DFT results

We ran rev-vdW-DF2//r2SCAN+rVV10 on an inhibitor layer of aniline (bound by aniline → C6H6N* + ½ H2) on bare WC(0001), ending in W (in-plane cell area 0.88 nm²) (remark: r2SCAN+rVV10 missed its lab check on layers' densities and losses; another form of the layer is likelier) and found that its reaction energy per added molecule (from 0 to 1.1 per nm²) is -2.15 eV, its reaction energy per added molecule (from 1.1 to 2.3 per nm²) is -1.65 eV, its reaction energy per added molecule (from 2.3 to 3.4 per nm²) is -0.43 eV and its reaction energy per added molecule (from 3.4 to 4.6 per nm²) is 0.76 eV.
When N(CH3)2(ads) on PtSi(011) (b < a < c setting) with outermost Si layer is calculated with rev-vdW-DF2, the shortest bond from adsorbate N to surface Si is 1.72 Å, the longest C-H bond length within the adsorbate is 1.11 Å and the C-N bond length within the adsorbate is 1.46 Å.
When Ir(111) with adsorbed CH3CCH is calculated with r2SCAN+rVV10//rev-vdW-DF2 (remark: the same calculation in rev-vdW-DF2 missed its lab check on binding energies), the harmonic free energy of adsorption at 10 Pa (200 °C) is -2.05 eV, the harmonic free energy of adsorption at 10 Pa (300 °C) is -1.78 eV and the harmonic free energy of adsorption at 10 Pa (400 °C) is -1.51 eV.
When a C atom (in C7H9; bonded to 2 H and 2 C) of the adsorbed product of the step Ru(EtCp)2 → Ru(EtCp)* + EtCp* on Ru(0001), with a quarter layer of O in hcp hollows (2×2) (coverage 0.99 per nm²) is calculated with r2SCAN ΔSCF on r2SCAN+rVV10 geometries (remark: its lab check passed, but had no case like this; the product may have lower forms), the core-level C 1s binding energy (from the Fermi level, calibrated to one measured line) is 284.88 eV.
We ran optB88-vdW//rev-vdW-DF2 on the reaction Zr(N(CH3)2)3* → Zr(N(CH3)2)2* + N(CH3)2* on Si-terminated ZrSi2(021) (axes c < a < b) (remark: the same calculation in rev-vdW-DF2 missed its lab check) and found that its activation barrier from the adsorbed reactant is 0.21 eV.
When a copper-on-gallium substitution in 3C-gallium monophosphide (in the q = -2 charge state) is calculated with HSE06, the distance from Cu to P (the 4 nearest P) is 2.29 Å and the stretching force constant between Cu and P (the 4 nearest P) is 4.1 eV/Å².
When the etch step (*Ge)2(*SiF)GeF + H(g) → (*Ge)2GeHF + *SiF• (H• breaking the Ge-Si dimer bond, from the Ge side) on Si0.5Ge0.5(100)-(2×1) with one F per dimer atom (1.22 nm² slab cell) is calculated with r2SCAN+rVV10 (remark: one random arrangement of the alloy), the length of the new Ge-H bond in the product is 1.53 Å.
When an N vacancy near the interface of Si4O5N2 on Si(001) (0.4 Å into the amorphous Si4O5N2 from interface 1, at a site bonded to 3 Si) is calculated with HSE06 (remark: one site in one model; the defect moves or rebonds away from this site; this method missed its lab check; includes rebonding), the vertical level above valence band of Si (charge 0 to +1) is 0.32 eV, the relaxation energy after the vertical transition (charge 0 to +1) is 0.71 eV and the mass-weighted displacement ΔQ between the charge states (+1/0) is 9.8 amu^½ Å.
We ran optB88-vdW//rev-vdW-DF2 on the reaction cyclo[C(CH2CH3)(O)CHCHCHCHCH]* → PhEt* + O* on Mo(321) (PhEt: ethylbenzene) (remark: the same calculation in rev-vdW-DF2 missed its lab check) and found that its activation barrier from the adsorbed reactant is 0.21 eV.
We ran PBEsol on the band of the symmetric C-H stretch of CH2 bonded to C and N (the higher in wavenumber of 2 such; one mode per cell) at the reacting site after the step O-H* + Hf(NEtMe)4 → O-Hf(NEtMe)3* + HNEtMe on (OH + H)/Si(100)-(2×1) with one pair on every dimer and all pairs oriented alike along the row (1.2 nm² per periodic cell) (remark: the product may have lower forms) and found that its mean length of the stretching bonds is 1.111 Å.
When cleavage of the CoF2–Cl bond in gas-phase CoF2Cl is calculated with PBE0-D3(BJ)//ωB97X-D3(BJ) (remark: not checked against measurements), the bond dissociation energy at 0 K is 2.07 eV.
When gaseous TiCl2Br (name: bromodichlorotitanium) is calculated with binary-encounter-Bethe (BEB) theory on Hartree-Fock orbitals with an ωB97M-V threshold (remark: not checked against measurements; its ionization threshold is unsure; Hartree-Fock's electronic state may differ from DFT's), the electron-impact ionization rate coefficient (Maxwellian electrons, kT = 2 eV) is 3.7e-16 m³/s, the electron-impact ionization rate coefficient (Maxwellian electrons, kT = 3 eV) is 3e-15 m³/s, the electron-impact ionization rate coefficient (Maxwellian electrons, kT = 5 eV) is 1.9e-14 m³/s and the electron-impact ionization rate coefficient (Maxwellian electrons, kT = 10 eV) is 9.8e-14 m³/s.
When interstitial C at the Σ3 (111)[1-10] symmetric tilt grain boundary in fluorite NiSi2 (solute coverage of one atom per 0.88 nm²) is calculated with RPBE (remark: not checked against measurements), the segregation energy from an interstitial site in bulk NiSi2 (negative if bound) (most stable site) is -0.92 eV.
We ran harmonic transition-state theory on RPBE//rev-vdW-DF2 on the reaction SiCH3* + H* → CH4* + Si* on Ru/Si-terminated CsCl-type RuSi(110) and found that its log10 of the forward rate constant in s⁻¹ (200 °C, per site at unit coverages) is -12.6, its log10 of the forward rate constant in s⁻¹ (300 °C, per site at unit coverages) is -8.2, its log10 of the forward rate constant in s⁻¹ (400 °C, per site at unit coverages) is -5.0 and its log10 of the backward rate constant in s⁻¹ (300 °C, per site at unit coverages) is -6.4.
We ran transition-state theory on r2SCAN+rVV10 on MoOCl4 adsorbed on a full inhibitor layer of bis(dimethylamino)dimethylsilane (bound by SiMe2(NMe2)2 + H* → SiC4H12N* + C2H7N; 2.1 per nm²) on amorphous SiO2 with 4.1 OH per nm² (1.45 nm² cell) (remark: not checked against measurements; one patch of a glass that a learned potential made; the adsorbed precursor is ionized, so this holds only at about one per cell; the slab has a lower form; with estimated vibrations) and found that its Arrhenius activation energy of molecular desorption (400 °C) is 0.72 eV, its log10 of the prefactor of molecular desorption in s⁻¹ (400 °C) is 16.6, its log10 of the rate constant of molecular desorption in s⁻¹ (250 °C) is 9.6, its log10 of the rate constant of molecular desorption in s⁻¹ (400 °C) is 11.2 and its log10 of the rate constant of molecular desorption in s⁻¹ (550 °C) is 12.1.
When Zr on In's site in bixbyite In2O3 in Ia-3 (C2-symmetric In site, charge +1, no free-carrier scattering, 1e20 defects/cm³) is calculated with PBEsol (partly with r2SCAN force constants) + T-matrix and Boltzmann transport (remark: the same calculation in r2SCAN missed its lab check on dopants that give free carriers), the mean phonon-defect scattering rate from the mass change alone (0.5 THz) is 0.00072 ns⁻¹, the mean phonon-defect scattering rate from the mass change alone (1 THz) is 0.011 ns⁻¹, the mean phonon-defect scattering rate from the mass change alone (1.5 THz) is 0.060 ns⁻¹, the mean phonon-defect scattering rate from the mass change alone (2 THz) is 0.21 ns⁻¹, the mean phonon-defect scattering rate from the mass change alone (3 THz) is 1.4 ns⁻¹ and the mean phonon-defect scattering rate from the mass change alone (4 THz) is 5.1 ns⁻¹.